DFT results

We ran hybrid DFT (HSE06) on a (110)-oriented surface of Fe₂Ir (C2/m) (10.5 Å slab) and found that its calculated band gap is 0.00 eV.

We ran vdW-DF-cx on a 2D sheet of SiSSe (P2₁/c) (thickness 1 layer) and found that its calculated band gap is 2.97 eV.

When LiScTiRuO₆ (P2₁) is calculated with PBEsol+DMFT, the calculated band gap is 0.36 eV.

We ran hybrid DFT (HSE06) on a (101̄0)-oriented surface of In₂GaAs₂Sb (P3̄m1) (3.4 Å slab) and found that its calculated band gap is 0.00 eV.

When a (100)-oriented surface of Ti₂TaNbN₄ (I4/mmm) (10.8 Å slab) is calculated with HSEsol, the calculated band gap is 0.00 eV.

We ran DFT (PBEsol) on a (100)-oriented surface of Tl₂ZnSiTe₄ (I4̄2m) (12.5 Å slab) and found that its calculated band gap is 0.59 eV.

We ran HSEsol on a (101̄1)-oriented surface of Y₃Se₂ (R3̄c) (14.2 Å slab) and found that its calculated band gap is 0.00 eV.

When ordered Rb₀.₅Li₀.₅Br (P4/nmm) is calculated with hybrid DFT (HSE06), the calculated band gap is 4.98 eV.

We ran SOGGA on a (010)-oriented surface of pseudobrookite Sc₂TiO₅ (10.2 Å slab) and found that its calculated band gap is 3.18 eV.

When RbHgF₂Br (P2₁/m) is calculated with hybrid DFT (HSE06), the calculated band gap is 3.71 eV.

We ran DFT (PBEsol) on a (101̄0)-oriented surface of NbW₂ (P3̄m1) (7.8 Å slab) and found that its calculated band gap is 0.00 eV.

We ran DFT (r2SCAN) on CaIn3Bi2 (C2/c) and found that its calculated band gap is 0.00 eV.